Computed values

Calculations on Sr substituting for Dy in Ba3Dy2O5Cl2 (space group Fmmm) (substituted fraction x = 1/4) with DFT-PBEsol yield a substitution energy of 2.54 eV.
With DFT-HSE06, we obtain for Hf substituting for Ta in TaZn2Al5 (space group C2/m) (substituted fraction x = 1/4) a density of states N(E) averaged over approximately EF ± 0.4 eV of 0.303 states/eV per atom.
Calculations on a neutral vacancy on the Pd sublattice (site 2 of 2) in ZrPd6Zn (space group P4/mmm) (calculated in a cell of 32 atoms) with DFT-PBEsol yield a density of states N(E) averaged over approximately EF ± 0.4 eV of 0.604 states/eV per atom.
Calculations on a neutral W vacancy (next to 3 S and 3 Se) in NbW3S6Se2 (space group Imm2) (24-atom cell, from the pure elements) with r2SCAN+D3(BJ) yield a formation enthalpy of 5.28 eV.
Calculations on TiNi2Si3 (space group I4/mmm) with optPBE-vdW yield a theoretical band gap Eg of 0.00 eV.
With DFT-r2SCAN, we obtain for Cs substituting for Fr in Fr2CoF6 (space group Fm-3m) (25% Cs) a length of lattice vector a of 9.040 Å, an average bond length at the dopant site (12 nearest neighbors) of 3.213 Å and a relative variation of the volume per atom of -1.503 %.
With HSE03+SOC, we obtain for a (11-20)-oriented slab of Co2NiSi3 (slab thickness ca. 8 Å, Miller indices {110} in the underlying cubic lattice, Ir substitution at the outermost Co positions) a theoretical band gap Eg of 0.00 eV.
Calculations on a (010)-oriented slab of Ag2PdF4 (thickness ≈ 9 Å, indices referred to the ordered cell, Cl substituted for the outermost F) with DFT (LDA) yield an ionization energy of 6.07 eV.